Calculations on CoNiSi4 (11-20) (R-3m) (7.5 Å slab) with AM05 yield an electron work function of 4.95 eV. With DFT (PBE), we obtain for a (11-20) film of CoNiGeSi3 (about 8 Å thick, with Pd for the outermost Co) an electron work function of 4.61 eV. Calculations on Au5CuSn6 (1 0 0) (C2/m) (19.8 Å slab) with DFT (PBEsol) yield an electron work function of 4.65 eV. With DFT (PBE), we obtain for the (11-20) surface of MoP (P-6m2) (9.6 Å film) an electron work function of 4.52 eV. With DFT (PBEsol), we obtain for hexagonal close-packed Zr (0001) (12.9 Å slab) an electron work function of 4.32 eV. Experimentally, Zr (P63/mmc) has a work function of 3.93 eV (photoelectric). Calculations on Ta2Si (1 0 1) (I4/mcm) (9.7 Å slab) with DFT-LDA yield an electron work function of 4.28 eV. With DFT (PBEsol), we obtain for Ag2InN2I (1 0 0) (I-4m2) (6.4 Å slab) an electron work function of 4.92 eV. Calculations on TaWMo (1 0 0) (Fmm2) (6.4 Å slab) with r2SCAN meta-GGA yield an electron work function of 3.98 eV.